DFT results

Q: What does DFT (r2SCAN) give for hexagonal Bi3(TeO6)(BO3) (P63)?
A: The elastic constant (C11) is 127 GPa, the elastic constant (C12) is 37.5 GPa, the elastic constant (C13) is 51.0 GPa, the elastic constant (C33) is 99.7 GPa and the elastic constant (C44) is 36.9 GPa.

Q: What does DFT (r2SCAN) give for triclinic SrLa7Cu3ZnO16 (P1)?
A: The elastic constant (C11) is 166 GPa, the elastic constant (C12) is 91.6 GPa, the elastic constant (C13) is 95.5 GPa, the elastic constant (C22) is 232 GPa, the elastic constant (C23) is 105 GPa and the elastic constant (C33) is 234 GPa.

Task: estimate the DFT (r2SCAN) result for monoclinic HfTi2Ni4As4 (Pm).
Answer: elastic constant (C11) 222 GPa, elastic constant (C12) 103 GPa, elastic constant (C13) 97.4 GPa, elastic constant (C22) 236 GPa, elastic constant (C23) 113 GPa and elastic constant (C33) 281 GPa

Q: What does DFT (r2SCAN) give for hexagonal Zr10Ga3Sb3 (P-62m)?
A: The elastic constant (C11) is 215 GPa, the elastic constant (C12) is 99.3 GPa, the elastic constant (C13) is 51.1 GPa, the elastic constant (C33) is 217 GPa and the elastic constant (C44) is 59.1 GPa.

Task: estimate the DFT (r2SCAN) result for V4Sn2CN (P-3m1).
Answer: elastic constant (C11) 243 GPa, elastic constant (C12) 109 GPa, elastic constant (C13) 82.0 GPa, elastic constant (C33) 255 GPa, elastic constant (C44) 67.7 GPa and elastic constant (C14) -2.1 GPa

Q: What does r²SCAN+rVV10 give for monoclinic SrIn2P2 (P21/m)?
A: The elastic constant (C44) is 23.5 GPa, the elastic constant (C55) is 25.0 GPa, the elastic constant (C66) is 48.9 GPa, the elastic constant (C15) is -10.3 GPa, the elastic constant (C25) is -4.2 GPa and the elastic constant (C35) is -7.3 GPa.

Task: estimate the r²SCAN+rVV10 result for orthorhombic Ga3Cl7 (trigallium heptachloride) (Pna21).
Answer: elastic constant (C11) 19.1 GPa, elastic constant (C12) 6.3 GPa, elastic constant (C13) 8.2 GPa, elastic constant (C22) 21.4 GPa, elastic constant (C23) 11.9 GPa and elastic constant (C33) 14.1 GPa

Q: What does r²SCAN+rVV10 give for ThSe3 (P21/m)?
A: The elastic constant (C44) is 16.1 GPa, the elastic constant (C55) is 8.9 GPa, the elastic constant (C66) is 18.6 GPa, the elastic constant (C15) is 0.7 GPa, the elastic constant (C25) is 1.4 GPa and the elastic constant (C35) is 2.4 GPa.

Task: estimate the r²SCAN+rVV10 result for GaPTeSe3 (P1).
Answer: elastic constant (C44) 26.1 GPa, elastic constant (C55) 28.2 GPa, elastic constant (C66) 15.0 GPa, elastic constant (C14) 0.7 GPa, elastic constant (C15) -1.8 GPa and elastic constant (C16) 0.1 GPa

Task: estimate the DFT (r2SCAN) result for ScNiPdSi3 (I4/mmm).
Answer: elastic constant (C11) 242 GPa, elastic constant (C12) 72.5 GPa, elastic constant (C13) 106 GPa, elastic constant (C33) 307 GPa, elastic constant (C44) 86.6 GPa and elastic constant (C66) 68.8 GPa

Task: estimate the r²SCAN+U result for monoclinic CaFeO3 (calcium ferrate(IV)) (P21/c).
Answer: elastic constant (C46) -0.5 GPa

Q: What does DFT (r2SCAN) give for monoclinic Ca2Cu2ZrS5 (C2/m)?
A: The elastic constant (C46) is 7.5 GPa.

Task: estimate the DFT (r2SCAN) result for orthorhombic Cr3PdB3 (Cmcm).
Answer: elastic constant (C44) 149 GPa, elastic constant (C55) 188 GPa and elastic constant (C66) 168 GPa

Q: What does DFT (r2SCAN) give for monoclinic Co2Ni (C2/m)?
A: The elastic constant (C11) is 381 GPa, the elastic constant (C12) is 146 GPa, the elastic constant (C13) is 151 GPa, the elastic constant (C22) is 373 GPa, the elastic constant (C23) is 168 GPa and the elastic constant (C33) is 343 GPa.

Task: estimate the DFT (r2SCAN) result for monoclinic KNaTiO3 (C2/c).
Answer: elastic constant (C46) -8.7 GPa

Q: What does DFT (r2SCAN) give for Zr2Te (C2/m)?
A: The elastic constant (C11) is 183 GPa, the elastic constant (C12) is 61.0 GPa, the elastic constant (C13) is 67.9 GPa, the elastic constant (C22) is 134 GPa, the elastic constant (C23) is 97.4 GPa and the elastic constant (C33) is 154 GPa.

Task: estimate the DFT (r2SCAN) result for NbPt12Ga3 (P4/mmm).
Answer: elastic constant (C11) 333 GPa, elastic constant (C12) 197 GPa, elastic constant (C13) 194 GPa, elastic constant (C33) 328 GPa, elastic constant (C44) 93.8 GPa and elastic constant (C66) 99.7 GPa

Q: What does DFT (r2SCAN) give for orthorhombic Sc2ZnIn5 (Amm2)?
A: The elastic constant (C11) is 99.1 GPa, the elastic constant (C12) is 52.5 GPa, the elastic constant (C13) is 52.4 GPa, the elastic constant (C22) is 96.2 GPa, the elastic constant (C23) is 53.6 GPa and the elastic constant (C33) is 102 GPa.

Task: estimate the DFT (r2SCAN) result for monoclinic Sc2RhSi3 (Cm).
Answer: elastic constant (C11) 209 GPa, elastic constant (C12) 109 GPa, elastic constant (C13) 71.2 GPa, elastic constant (C22) 197 GPa, elastic constant (C23) 109 GPa and elastic constant (C33) 171 GPa

Task: estimate the DFT (r2SCAN) result for orthorhombic Ca2Au3 (Immm).
Answer: elastic constant (C11) 101 GPa, elastic constant (C12) 71.9 GPa, elastic constant (C13) 48.1 GPa, elastic constant (C22) 99.7 GPa, elastic constant (C23) 45.9 GPa and elastic constant (C33) 91.4 GPa

Q: What does r²SCAN+rVV10 give for tetragonal C8H24N2O4S (P42/nmc)?
A: The elastic constant (C11) is 29.3 GPa, the elastic constant (C12) is 13.0 GPa, the elastic constant (C13) is 14.8 GPa, the elastic constant (C33) is 33.5 GPa, the elastic constant (C44) is 6.9 GPa and the elastic constant (C66) is 8.6 GPa.

Q: What does DFT (r2SCAN) give for monoclinic cobalt monogermanide?
A: The elastic constant (C44) is 110 GPa, the elastic constant (C55) is 79.1 GPa, the elastic constant (C66) is 113 GPa, the elastic constant (C15) is -25.4 GPa, the elastic constant (C25) is 0.4 GPa and the elastic constant (C35) is -30.8 GPa.

Q: What does DFT (r2SCAN) give for tetragonal YGe2NbO8 (I-4m2)?
A: The elastic constant (C11) is 351 GPa, the elastic constant (C12) is 69.3 GPa, the elastic constant (C13) is 133 GPa, the elastic constant (C33) is 448 GPa, the elastic constant (C44) is 79.9 GPa and the elastic constant (C66) is 38.2 GPa.

Q: What does r²SCAN+rVV10 give for tetragonal Sr5Sb3O (I4/mcm)?
A: The elastic constant (C11) is 72.5 GPa, the elastic constant (C12) is 14.3 GPa, the elastic constant (C13) is 25.4 GPa, the elastic constant (C33) is 65.4 GPa, the elastic constant (C44) is 34.0 GPa and the elastic constant (C66) is 27.3 GPa.